[AM05] K4H3I in Pm-3m (remark: doubtful: the cell and its end members may not have kept one structure): mixing energy relative to KI and KH in the Fm-3m structure = 128.2 meV/atom